compound; case; theory; remark; ΔE relative to the polar Pca2_1 phase [meV per formula unit]
antipolar orthorhombic (Pbca) Hf0.25Zr0.75O2 with Ce on 6.25% of the cation sites; stress-free, one quasi-random Zr23Hf7Ce2O64 cell; PBEsol; not checked against measurements; -8.8
ZrO2 in the tetragonal P42/nmc structure with Nd replacing 12.5% of the cations, charge-balanced by vacancies on 3.12% of the O sites; unstressed, disorder represented by a single Zr28Nd4O62 quasirandom cell; HSE06 on r²SCAN+rVV10 geometries; "the same calculation in r2SCAN+rVV10 missed its lab check; the polar phase is strongly distorted"; -22.8